crystal	space group	system	functional	remark	result
gas-phase reaction MoH2Cp2 + cyclo[OSiH2OSiH2] → MoH(OSiH2OSiH3)Cp2	-	second reactant: a molecular model of a siloxane ring of two Si; surface modeled: silica	PBE0-D3(BJ)//ωB97X-D3(BJ)	not checked against measurements	H(TS) − H(separated reactants) at 298 K on the singlet (S = 0) surface 144.3 kJ/mol
the gas-phase dissociative ionization e⁻ + BMe2(OAc) → BMe2⁺ + OAc + 2 e⁻	-	-	PBE0-D3(BJ)//ωB97X-D3(BJ)	not checked against measurements	thermochemical threshold at 0 K 11.55 eV
Ta–Bi pair (neutral atoms, isolated)	-	ΔE = E_pair − ΣE_atom, lowest electronic state identified	scalar-relativistic LDA	not checked against measurements; lacks spin-orbit coupling, which matters here	interaction energy at a separation of 2 Å 0.966 eV; interaction energy at a separation of 2.2 Å -2.683 eV; interaction energy at a separation of 2.4 Å -3.874 eV
hcp Ru(10-10) roughened by 0.5 monolayer of its own atoms on random lattice sites and then under a thin melt-quenched RuO2 layer	-	coverage 42 atoms/nm², average of 2 configurations, top two substrate layers 0.78 Å apart as cut, 92 Å² surface cell	LAK + Boltzmann transport	the same calculation in r2SCAN missed its lab check; a learned potential made the layer	diffuse scattering fraction 1 - p (0 for specular scattering) 0.828; Δρ·d per surface, thick-film limit, averaged over current directions 5.60 μΩ cm nm; Δρ·d per surface, thick-film limit, I ∥ [1-210] 7.65 μΩ cm nm; Δρ·d per surface, thick-film limit, I ∥ [0001] 3.55 μΩ cm nm
amorphous Ga-Zn oxide (Ga:Zn = 1:2)	-	O atom (neighbours Ga at 1.89 Å (which has 4 O), Ga at 1.90 Å (5 O), Zn at 2.01 Å (4 O), Zn at 2.45 Å (5 O)), defect-free, quenched sample 1	LAK ΔSCF on r2SCAN geometries	not checked against measurements; a learned potential made the glass	ΔBE(O 1s) relative to the O mean in the defect-free film 0.00 eV
HfH2F⁻(g) → HfHF⁻(g) + H(g)	-	-	ωB97M-V//ωB97X-D3(BJ)	not checked against measurements	energy of dissociation at 0 K 3.12 eV
rutile SnO2	-	Si_Sn, charge +1, spin 1/2, about C2v symmetry, nucleus: Sn with 6 O at 2.06 to 2.09 Å, 4.87 Å from the atom with the most spin, mean of 4 alike	PBEsol on HSE06 geometries	-	spin-up minus spin-down electron count in the atom's Voronoi cell 0.000 electrons
β-Si3N4	-	B_i, most stable configuration on the diffusion path	r2SCAN meta-GGA	not checked against measurements	lowest eigenvalue of the elastic dipole tensor in charge state +1, with the Fermi level at the VBM (positive for lattice expansion) 3.5 eV; P2 (principal elastic dipole components ordered P1 ≤ P2 ≤ P3, positive = expansive), q = +1, EF = E_VBM 6.2 eV; largest eigenvalue of the defect force-dipole tensor at charge +1, with the Fermi level at the valence band edge (positive when the defect expands the lattice) 21.4 eV
a-SiO2 with a surface OH coverage of 4.1 per nm²	-	RuO4 adsorbed on a full inhibitor layer of trimethoxy(propyl)silane (bound by Si(nPr)(OMe)3 + H* → SiC5H13O2* + CH4O; 2.8 per nm²), less one molecule per cell,, lateral cell area 1.45 nm², under 10 Pa of gas	transition-state theory on r2SCAN+rVV10	not checked against measurements; one patch of a glass that a learned potential made; the slab has a lower form; with estimated vibrations	log₁₀ of the equilibrium fractional surface coverage of the undissociated molecule at 250 °C, reactions excluded -5.6
a single Au adatom on Rh(111)	-	unreacted with the surface	RPBE	the same calculation in r2SCAN+rVV10 missed its lab check	binding energy relative to the free atom (positive = bound) 2.45 eV
TiI* + H* → Ti* + HI* on TiN(100) (mixed N/Ti termination)	-	-	harmonic transition-state theory on optB88-vdW//rev-vdW-DF2	the same calculation in rev-vdW-DF2 missed its lab check on barriers; no saddle, and the path may rise further	common logarithm of the rate constant of the forward reaction in s⁻¹ per site, at 200 °C and unit coverages -10.9; common logarithm of the rate constant of the forward reaction in s⁻¹ per site, at 300 °C and unit coverages -6.6; common logarithm of the rate constant of the forward reaction in s⁻¹ per site, at 400 °C and unit coverages -3.6
cubic BAs	-	Zr_B	HSE06 hybrid DFT	this method missed its lab check on levels	luminescence band width at 300 K for capture of a hole by the defect with charge 0 0.28 eV
AlMe2Cl adsorbed on Si(100)-(2×1), with one OH and one H on each dimer, and every OH on the same side of the row	-	molecularly adsorbed at 0.85 per nm²	r2SCAN+rVV10	-	net atoms-in-molecules (Bader) charge on the adsorbate 0.03 e; VL shift upon adsorption 0.58 eV
electron-induced loss of a singly charged chlorine cation from gas-phase SnClBr3 leaving neutral SnBr3 and 2 free electrons	-	-	CCSD(T)//ωB97X-D3(BJ)	not checked against measurements	thermochemical threshold at 0 K 16.40 eV
a-Si:H supercell of composition H12Si108 (hydrogen atomic fraction 10%)	-	reaction Si-H + H2O → Si-OH + H2 of one molecule with one Si-H bond, at one 1.5 Å bond picked for a low transition state, with the attacked Si bonded to H at 1.50, Si at 2.30, Si at 2.32 and Si at 2.32 Å, and the leaving H to 1 Si	r2SCAN+rVV10	barely checked against measurements; a learned potential made the glass; probably about 0.2 eV too low, to judge by coupled cluster on molecules	reaction barrier measured from the molecule's most stable state beside the bond 1.61 eV
Si–Ge bond cleavage in SiH2(OH)-GeH3 (a cluster model of SiGe) by F⁻ in aqueous solution	-	3 additional explicit H₂O, etchant at 1 mol L⁻¹, associative reaction path	ωB97M-V/C-PCM//B3LYP-D4	this method missed its lab check; no saddle was found, so a constrained structure stands in for it	ΔG‡(TS1) vs. separated reactants (Si–F formation, 25 °C) 46.0 kJ/mol
an isolated pair of neutral Ge atoms	-	lowest electronic state found	scalar-relativistic r2SCAN	-	highest occupied molecular orbital (HOMO) energy at r = 0.25 Å -1.64 eV; highest occupied molecular orbital (HOMO) energy at r = 0.3 Å -3.05 eV; highest occupied molecular orbital (HOMO) energy at r = 0.35 Å -5.45 eV; highest occupied molecular orbital (HOMO) energy at r = 0.4 Å -4.25 eV; highest occupied molecular orbital (HOMO) energy at r = 0.45 Å -3.76 eV; highest occupied molecular orbital (HOMO) energy at r = 0.5 Å -1.85 eV
amorphous HfO2 on amorphous SiO2	-	Si atom (bonded to 3 O at 1.73 to 1.74 Å; 1.8 Å from the defect's centre; 3.2 Å into the amorphous SiO2 from the interface) at an O vacancy (charge -2; 3.1 Å into the amorphous SiO2 from the interface) in a stack	PBEsol ΔSCF on HSE06 geometries	atoms' shifts narrowly missed their lab check; one small model of the interface; the frozen core made Si's shifts 12% too large in test molecules; not converged with the cell's size	ΔEB(Si 2p) relative to the same atom in the defect-free system -3.82 eV; initial-state component of the Si 2p CLS vs. the same atom in the defect-free cell -3.10 eV
CH2CCHCCH2 surface species on ScSi(010) with Sc and Si in the topmost layer (axis lengths c < a < b)	-	-	optB88-vdW//rev-vdW-DF2	the same calculation in rev-vdW-DF2 missed its lab check	formation energy referenced to gas-phase CH4 and H2 5.19 eV
aqueous-phase hydrolysis of the Si-O linkage by water in the SiF3-OSi(OH)2F cluster representing SiO2	-	in neat water with 3 additional explicit waters, associative route	ωB97M-V/SMD//B3LYP-D4	this method missed its lab check	largest free energy barrier at 25 °C measured from the reactants or any preceding minimum 22.7 kJ/mol; log₁₀(k_TST/s⁻¹) per bond (pure H₂O, 25 °C) 8.8
reaction 3 Rh(CH2CHCH2)(CO)2(g) + 4 SiH4(g) → Rh3Si4(s) + 3 CH3CHCH2(g) + 6 CO(g) + 13/2 H2(g)	-	-	RPBE//rev-vdW-DF2	this method missed its lab check, putting depositions too far uphill	reaction energy (electronic) -2.56 eV; free energy of reaction, ΔGr, at 200 °C and a partial pressure of 1 bar for each gas -7.80 eV; free energy of reaction, ΔGr, at 300 °C and a partial pressure of 1 bar for each gas -8.83 eV; free energy of reaction, ΔGr, at 400 °C and a partial pressure of 1 bar for each gas -9.87 eV
a-SiCN:H (21 at.% H, Si46N32C26H28)	-	one Kr atom, bottleneck ring of one model cell (6 Si, 3 C, 3 N), center-to-nearest-atom distance 0.7 Å in the undisturbed glass, minimum contact distance 2.34 Å (Kr···H)	r2SCAN on r2SCAN+rVV10 geometries	not checked against measurements; the glass is a bond-switching model; bonds of the glass change; counted from a lower form of the glass	diffusion energy barrier ΔE_diff (top of the easiest pathway through the glass, with the lowest-energy site as zero) 5.46 eV
wurtzite GaN	P63mc	B on Ga's site next to interstitial N, charge 0, spin 1/2, about Cs symmetry, nucleus: Ga with 4 N at 1.91 to 1.95 Å, 3.64 Å from the atom with the most spin, mean of 2 alike	HSE06 hybrid DFT	the isotropic part lacks core polarization	⁶⁹Ga isotropic hyperfine coupling 12.4 MHz; ⁶⁹Ga anisotropic hyperfine parameter b (A∥ = a + 2b) 1.08 MHz
gas-phase ion-pair dissociation e⁻ + RhBr(CO)3 → Rh(CO)3⁺ + Br⁻ + e⁻	-	-	r2SCAN-D4//ωB97X-D3(BJ)	not checked against measurements	thermochemical threshold at 0 K 7.61 eV